Simulation summary

When Ca5Pt2Au in I4/mcm is calculated with r²SCAN, the ω_p is 2.79 eV, the v_F,rms is 3.64 ×10⁵ m/s, the product of electrical resistivity ρ and carrier mean free path λ is 25.1 ×10⁻¹⁶ Ω m², the lowest plasma frequency ω_p is 2.61 eV, the ω_p,max is 2.88 eV and the ρλ product along the best axis is 24.2 ×10⁻¹⁶ Ω m². When MgRhPt6 in P4/mmm is calculated with r²SCAN, the ω_p is 5.55 eV, the v_F,rms is 3.92 ×10⁵ m/s, the product of electrical resistivity ρ and carrier mean free path λ is 7.42 ×10⁻¹⁶ Ω m², the lowest plasma frequency ω_p is 5.45 eV, the ω_p,max is 5.60 eV and the ρλ product along the best axis is 7.10 ×10⁻¹⁶ Ω m². We ran r²SCAN on V4CoIr5 in P4/mmm, no. 123 and found that its ω_p is 6.01 eV, its v_F,rms is 4.39 ×10⁵ m/s, its product of electrical resistivity ρ and carrier mean free path λ is 6.46 ×10⁻¹⁶ Ω m², its lowest plasma frequency ω_p is 4.28 eV, its ω_p,max is 6.71 eV and its ρλ product along the best axis is 5.09 ×10⁻¹⁶ Ω m². We ran r²SCAN on Ca2Pt3ZnGa4 in P-4m2, no. 115 and found that its ω_p is 5.13 eV, its v_F,rms is 6.47 ×10⁵ m/s, its product of electrical resistivity ρ and carrier mean free path λ is 12.5 ×10⁻¹⁶ Ω m², its lowest plasma frequency ω_p is 3.42 eV, its ω_p,max is 5.80 eV and its ρλ product along the best axis is 9.74 ×10⁻¹⁶ Ω m². When Ta4Pd3Se16 in C2/m, no. 12 is calculated with r2SCAN+rVV10, the ω_p is 1.40 eV, the v_F,rms is 2.67 ×10⁵ m/s, the product of electrical resistivity ρ and carrier mean free path λ is 77.5 ×10⁻¹⁶ Ω m², the lowest plasma frequency ω_p is 0.57 eV, the ω_p,max is 2.05 eV and the ρλ product along the best axis is 44.2 ×10⁻¹⁶ Ω m². When Y4TlIn3 in P4/mmm, no. 123 is calculated with r²SCAN, the ω_p is 3.64 eV, the v_F,rms is 5.14 ×10⁵ m/s, the product of electrical resistivity ρ and carrier mean free path λ is 23.0 ×10⁻¹⁶ Ω m², the lowest plasma frequency ω_p is 3.26 eV, the ω_p,max is 3.81 eV and the ρλ product along the best axis is 21.5 ×10⁻¹⁶ Ω m². When CoPd2Cu in R-3m, no. 166 is calculated with r²SCAN, the ω_p is 6.40 eV, the v_F,rms is 4.85 ×10⁵ m/s, the product of electrical resistivity ρ and carrier mean free path λ is 7.42 ×10⁻¹⁶ Ω m², the lowest plasma frequency ω_p is 5.63 eV, the ω_p,max is 6.76 eV and the ρλ product along the best axis is 6.32 ×10⁻¹⁶ Ω m². When ScHf3Fe8 in R3m is calculated with r²SCAN, the ω_p is 3.17 eV, the v_F,rms is 3.31 ×10⁵ m/s, the product of electrical resistivity ρ and carrier mean free path λ is 17.4 ×10⁻¹⁶ Ω m², the lowest plasma frequency ω_p is 3.07 eV, the ω_p,max is 3.22 eV and the ρλ product along the best axis is 17.0 ×10⁻¹⁶ Ω m². When SrGaGe in P3m1, no. 156 is calculated with r²SCAN, the ω_p is 3.94 eV, the v_F,rms is 6.24 ×10⁵ m/s, the product of electrical resistivity ρ and carrier mean free path λ is 20.4 ×10⁻¹⁶ Ω m², the lowest plasma frequency ω_p is 3.78 eV, the ω_p,max is 4.03 eV and the ρλ product along the best axis is 19.5 ×10⁻¹⁶ Ω m². When Sr2Pt4ZnSb3 in P-4m2 is calculated with r²SCAN, the ω_p is 4.21 eV, the v_F,rms is 6.19 ×10⁵ m/s, the product of electrical resistivity ρ and carrier mean free path λ is 18.1 ×10⁻¹⁶ Ω m², the lowest plasma frequency ω_p is 3.31 eV, the ω_p,max is 4.59 eV and the ρλ product along the best axis is 14.9 ×10⁻¹⁶ Ω m². When PrAu2Si2 in I4/mmm is calculated with r²SCAN, the ω_p is 5.15 eV, the v_F,rms is 9.06 ×10⁵ m/s, the product of electrical resistivity ρ and carrier mean free path λ is 17.1 ×10⁻¹⁶ Ω m², the lowest plasma frequency ω_p is 5.09 eV, the ω_p,max is 5.19 eV and the ρλ product along the best axis is 16.2 ×10⁻¹⁶ Ω m². We ran r²SCAN on ZrPd12In3 in P4/mmm, no. 123 and found that its ω_p is 3.46 eV, its v_F,rms is 3.57 ×10⁵ m/s, its product of electrical resistivity ρ and carrier mean free path λ is 17.5 ×10⁻¹⁶ Ω m², its lowest plasma frequency ω_p is 2.02 eV, its ω_p,max is 3.99 eV and its ρλ product along the best axis is 14.1 ×10⁻¹⁶ Ω m². When NiP in Pbca, no. 61 is calculated with r²SCAN, the ω_p is 2.56 eV, the v_F,rms is 3.33 ×10⁵ m/s, the product of electrical resistivity ρ and carrier mean free path λ is 26.6 ×10⁻¹⁶ Ω m², the lowest plasma frequency ω_p is 2.34 eV, the ω_p,max is 2.84 eV and the ρλ product along the best axis is 23.3 ×10⁻¹⁶ Ω m². When SrLa2Si2 in P4/mbm, no. 127 is calculated with r²SCAN, the ω_p is 1.92 eV, the v_F,rms is 3.43 ×10⁵ m/s, the product of electrical resistivity ρ and carrier mean free path λ is 48.4 ×10⁻¹⁶ Ω m², the lowest plasma frequency ω_p is 1.91 eV, the ω_p,max is 1.93 eV and the ρλ product along the best axis is 47.8 ×10⁻¹⁶ Ω m². We ran r²SCAN on YNi3Si2 in C2/m, no. 12 and found that its ω_p is 2.78 eV, its v_F,rms is 3.03 ×10⁵ m/s, its product of electrical resistivity ρ and carrier mean free path λ is 20.8 ×10⁻¹⁶ Ω m², its lowest plasma frequency ω_p is 2.40 eV, its ω_p,max is 3.15 eV and its ρλ product along the best axis is 15.8 ×10⁻¹⁶ Ω m². When Y2Rh2Zn in Immm, no. 71 is calculated with r²SCAN, the ω_p is 4.24 eV, the v_F,rms is 5.27 ×10⁵ m/s, the product of electrical resistivity ρ and carrier mean free path λ is 15.1 ×10⁻¹⁶ Ω m², the lowest plasma frequency ω_p is 3.62 eV, the ω_p,max is 5.22 eV and the ρλ product along the best axis is 10.2 ×10⁻¹⁶ Ω m². When Mg3Ir4Sn in Pmmm, no. 47 is calculated with r²SCAN, the ω_p is 6.24 eV, the v_F,rms is 9.20 ×10⁵ m/s, the product of electrical resistivity ρ and carrier mean free path λ is 12.0 ×10⁻¹⁶ Ω m², the lowest plasma frequency ω_p is 5.98 eV, the ω_p,max is 6.59 eV and the ρλ product along the best axis is 10.3 ×10⁻¹⁶ Ω m². We ran r²SCAN on Zr5Sn in P-62m and found that its ω_p is 2.56 eV, its v_F,rms is 2.29 ×10⁵ m/s, its product of electrical resistivity ρ and carrier mean free path λ is 18.8 ×10⁻¹⁶ Ω m², its lowest plasma frequency ω_p is 2.14 eV, its ω_p,max is 3.24 eV and its ρλ product along the best axis is 12.1 ×10⁻¹⁶ Ω m². We ran r²SCAN on La2Mg3Rh2 in C2/m, no. 12 and found that its ω_p is 3.10 eV, its v_F,rms is 4.17 ×10⁵ m/s, its product of electrical resistivity ρ and carrier mean free path λ is 22.5 ×10⁻¹⁶ Ω m², its lowest plasma frequency ω_p is 2.79 eV, its ω_p,max is 3.42 eV and its ρλ product along the best axis is 19.6 ×10⁻¹⁶ Ω m². When RhGeO4 in Cmmm, no. 65 is calculated with r²SCAN, the ω_p is 0.85 eV, the v_F,rms is 1.61 ×10⁵ m/s, the product of electrical resistivity ρ and carrier mean free path λ is 117 ×10⁻¹⁶ Ω m², the lowest plasma frequency ω_p is 0.71 eV, the ω_p,max is 1.06 eV and the ρλ product along the best axis is 84.2 ×10⁻¹⁶ Ω m². We ran r²SCAN on Sc2Ni in Fd-3m, no. 227 and found that its ω_p is 1.25 eV, its v_F,rms is 1.08 ×10⁵ m/s and its product of electrical resistivity ρ and carrier mean free path λ is 37.9 ×10⁻¹⁶ Ω m². We ran r²SCAN on MgZr2In in I4/mmm, no. 139 and found that its ω_p is 3.18 eV, its v_F,rms is 3.43 ×10⁵ m/s, its product of electrical resistivity ρ and carrier mean free path λ is 18.1 ×10⁻¹⁶ Ω m², its lowest plasma frequency ω_p is 2.59 eV, its ω_p,max is 3.43 eV and its ρλ product along the best axis is 15.5 ×10⁻¹⁶ Ω m². When La2YAg3 in P4/mmm, no. 123 is calculated with r²SCAN, the ω_p is 4.61 eV, the v_F,rms is 5.45 ×10⁵ m/s, the product of electrical resistivity ρ and carrier mean free path λ is 13.2 ×10⁻¹⁶ Ω m², the lowest plasma frequency ω_p is 3.92 eV, the ω_p,max is 4.92 eV and the ρλ product along the best axis is 11.8 ×10⁻¹⁶ Ω m². When Y2Pt3AuGa4 in P-4m2, no. 115 is calculated with r²SCAN, the ω_p is 4.88 eV, the v_F,rms is 5.93 ×10⁵ m/s, the product of electrical resistivity ρ and carrier mean free path λ is 12.9 ×10⁻¹⁶ Ω m², the lowest plasma frequency ω_p is 2.85 eV, the ω_p,max is 5.63 eV and the ρλ product along the best axis is 9.78 ×10⁻¹⁶ Ω m². When BaNi2Rh in R-3m, no. 166 is calculated with r²SCAN, the ω_p is 2.60 eV, the v_F,rms is 1.79 ×10⁵ m/s, the product of electrical resistivity ρ and carrier mean free path λ is 23.3 ×10⁻¹⁶ Ω m², the lowest plasma frequency ω_p is 0.51 eV, the ω_p,max is 3.17 eV and the ρλ product along the best axis is 15.7 ×10⁻¹⁶ Ω m². We ran r²SCAN on La6Ag3Au in P2_1/m, no. 11 and found that its ω_p is 1.81 eV, its v_F,rms is 2.11 ×10⁵ m/s, its product of electrical resistivity ρ and carrier mean free path λ is 34.3 ×10⁻¹⁶ Ω m², its lowest plasma frequency ω_p is 1.59 eV, its ω_p,max is 2.01 eV and its ρλ product along the best axis is 27.4 ×10⁻¹⁶ Ω m². We ran r²SCAN on Mg3RhIn2 in Cmmm, no. 65 and found that its ω_p is 5.78 eV, its v_F,rms is 8.33 ×10⁵ m/s, its product of electrical resistivity ρ and carrier mean free path λ is 13.7 ×10⁻¹⁶ Ω m², its lowest plasma frequency ω_p is 5.38 eV, its ω_p,max is 5.99 eV and its ρλ product along the best axis is 13.1 ×10⁻¹⁶ Ω m². We ran r²SCAN on La2Ir in Pnma, no. 62 and found that its ω_p is 2.84 eV, its v_F,rms is 3.22 ×10⁵ m/s, its product of electrical resistivity ρ and carrier mean free path λ is 21.2 ×10⁻¹⁶ Ω m², its lowest plasma frequency ω_p is 2.49 eV, its ω_p,max is 3.41 eV and its ρλ product along the best axis is 14.5 ×10⁻¹⁶ Ω m². When MgPd2Sn2 in Pmmn is calculated with r²SCAN, the ω_p is 5.41 eV, the v_F,rms is 8.78 ×10⁵ m/s, the product of electrical resistivity ρ and carrier mean free path λ is 15.4 ×10⁻¹⁶ Ω m², the lowest plasma frequency ω_p is 3.79 eV, the ω_p,max is 6.15 eV and the ρλ product along the best axis is 12.2 ×10⁻¹⁶ Ω m². We ran r²SCAN on SrIrAl2 in Cmcm and found that its ω_p is 4.15 eV, its v_F,rms is 5.99 ×10⁵ m/s, its product of electrical resistivity ρ and carrier mean free path λ is 18.6 ×10⁻¹⁶ Ω m², its lowest plasma frequency ω_p is 1.89 eV, its ω_p,max is 5.03 eV and its ρλ product along the best axis is 13.1 ×10⁻¹⁶ Ω m². When LaCu3Ni4O12 in Im-3, no. 204 is calculated with r2SCAN+U, the ω_p is 2.45 eV, the v_F,rms is 3.52 ×10⁵ m/s, the product of electrical resistivity ρ and carrier mean free path λ is 32.3 ×10⁻¹⁶ Ω m² and the degree of transport spin polarisation is 100 %. We ran r2SCAN+rVV10 on Ca2La4Sb3N2 in I4/mmm and found that its ω_p is 1.84 eV, its v_F,rms is 3.59 ×10⁵ m/s, its product of electrical resistivity ρ and carrier mean free path λ is 55.9 ×10⁻¹⁶ Ω m², its lowest plasma frequency ω_p is 0.51 eV, its ω_p,max is 2.23 eV and its ρλ product along the best axis is 38.3 ×10⁻¹⁶ Ω m².